| crystal | symmetry | system | functional | remark | result | measured |
|---|---|---|---|---|---|---|
| antiferroelectric sodium cyanide | - | (101) surface plane, CN-terminated, with Na beneath, from the bulk band edges | DFT-r2SCAN | - | electron affinity (EA) 1.39 eV | - |
| Na2Te (sodium telluride) | No. 225 | (110) surface plane, Na2Te-terminated, with Na2Te beneath, from the bulk band edges | r2SCAN+rVV10 | - | VBM depth below vacuum 4.97 eV | - |
| Sn3Te2S | Immm | (011) surface, ending in half a plane of Sn over Te, Sn and S | r2SCAN+rVV10 | - | direction-averaged surface stress (tensile positive) 0.7 N/m | - |
| zincblende zinc sulphide | - | diffusion of Zn-site Cd via Zn vacancies, doubly negative | DFT-r2SCAN | - | migration barrier for 3D diffusion 1.39 eV; highest transition-state energy among solute hops 0.76 eV | - |
| La2ScAlO6 | No. 14 | Eu_La defect | r2SCAN with HSE06 band edges | - | luminescence band width at room temperature for capture of a hole by the defect with charge -1 0.53 eV | - |
| (CuxIn1−x)2O (x = 0.625) | No. 224 | random solid solution | DFT-r2SCAN | The cell didn't keep the structure that is given, since its atoms moved up to 2.3 Å from their sites and it was strained by 8%, so its values are those of a distorted form | ⟨Cu–O⟩ bond length 1.87 angstrom; ⟨In–O⟩ bond length 2.52 angstrom | - |
| orthorhombic silver thiogallate | - | S_i defect | DFT-HSE06 | - | (+/0) defect level above the top of the valence band 0.47 eV; (+/0) defect level below the bottom of the conduction band 1.91 eV; (0/2-) defect level above the top of the valence band 2.31 eV; (0/2-) defect level below the bottom of the conduction band 0.07 eV | - |
| rocksalt mercury telluride | No. 225 | (110) surface plane, HgTe-terminated, with HgTe beneath | r2SCAN+rVV10 | - | vacuum work function 4.97 eV | HgTe (F-43m): work function 5.9 eV |
| MgCdTeSe | No. 160 | Te_Se defect, growth conditions most conducive to defect formation | r2SCAN+rVV10 with HSE06 band edges | Its formation energy is below zero at every Fermi level, so either the crystal takes up this defect in bulk, or a competing phase that would limit it isn't listed | E_form at the VBM (q = 0) -0.35 eV | - |
| V3Se4 | No. 12 | Cu as a dilute alloying solute | DFT-r2SCAN | it replaces V | enthalpy of solution at saturation 0.59 eV; volume change of the host lattice -2.6 Å³ per solute atom | - |
| Cd3BeTe4 | No. 215 | v_Be defect | DFT-HSE06 | - | (2+/0) defect level above the top of the valence band 0.27 eV; (2+/0) defect level below the bottom of the conduction band 1.83 eV; (0/-) defect level above the top of the valence band 0.43 eV; (0/-) defect level below the bottom of the conduction band 1.67 eV; (-/2-) defect level above the top of the valence band 0.48 eV; (-/2-) defect level below the bottom of the conduction band 1.62 eV | - |
| LaZnPO | P4/nmm | P on O's site, in the growth that favours it most | r2SCAN with HSE06 band edges | - | E_form at the VBM (q = +3) 1.61 eV; E_form at the VBM (q = +2) 2.50 eV; E_form at the VBM (q = +1) 2.92 eV; E_form at the VBM (q = 0) 4.21 eV; E_form at the VBM (q = -1) 4.89 eV | - |
| zircon-type hafnium silicate | - | nearest-neighbor v_O–H_i pair | PBE0 | - | (-/2-) defect level above the top of the valence band 6.43 eV; (2-/3-) defect level above the top of the valence band 6.92 eV | - |
| 3C-silicon carbide | - | (110) surface plane, SiC-terminated, with SiC beneath, from the bulk band edges | DFT-r2SCAN | - | electron affinity (EA) 4.48 eV | SiC (3C, F-43m): electron affinity 4.12 eV (300 K) |
| Cs6GaSb3 | No. 11 | neutral v_Sb defect, Wyckoff position 2e at (0.07, 0.25, 0.77), Sb-rich limit | r2SCAN+rVV10 | - | formation enthalpy 2.67 eV | - |
| Ca2Sn3O8 | No. 12 | (110) surface plane, O-terminated, with O and Ca beneath, from the bulk band edges | DFT-r2SCAN | - | VBM depth below vacuum 6.89 eV | - |
| TiCr2AlC2 (chromium titanium aluminum carbide) | No. 194 | (0001) surface plane, Cr-terminated, with C beneath and, on the other side, Al-terminated, with Cr beneath | DFT-r2SCAN | - | γ_avg 2.29 J/m²; mean tensile surface stress τ (in-plane average) -0.2 N/m | - |
| ScCl3 (scandium chloride) | No. 148 | - | r2SCAN+rVV10 | - | calculated energy band gap of an isolated layer 4.33 eV | - |
| zincblende magnesium sulfide | - | v_Mg defect | r2SCAN with HSE06 band edges | - | full width at half maximum of the emission band at room temperature for electron capture at charge -1 0.47 eV | - |
| Fr2ZrW3O12 | C2 | interstitial H | DFT-HSE06 | further charges may be stable | (+/0) defect level above the top of the valence band 3.57 eV; (+/0) defect level below the bottom of the conduction band 0.82 eV | - |
| cubic indium arsenide | No. 216 | B_As defect | r2SCAN+rVV10 with HSE06 band edges | further charges may be stable | (0/-) defect level above the top of the valence band 0.10 eV; (0/-) defect level below the bottom of the conduction band 0.32 eV; (-/2-) defect level above the top of the valence band 0.30 eV; (-/2-) defect level below the bottom of the conduction band 0.13 eV | - |
| Mn2Co2Al7 | C2/m | dilute Sn solute | DFT-r2SCAN | it replaces Al | enthalpy of solution at saturation 0.82 eV; volume change of the host lattice 6.9 Å³ per solute atom | - |
| MgTi2O2(PO4)2 | No. 14 | F_O defect, Wyckoff position 4e at (0.23, 0.16, 1.0) | r2SCAN with HSE06 band edges | further charges may be stable; Its formation energy is below zero at every Fermi level, so either the crystal takes up this defect in bulk, or a competing phase that would limit it isn't listed | luminescence band width at room temperature for capture of a hole by the defect with charge 0 0.75 eV | - |
| Hg(NO3)I | Pnma | - | r2SCAN+rVV10 | - | electron affinity of the monolayer 3.99 eV; layer thickness d (between outermost atomic centres) 4.02 angstrom; layer strain upon isolation from the bulk -1.2 %; interlayer d-spacing of the bulk 6.27 angstrom; shortest interlayer contact 3.40 angstrom | - |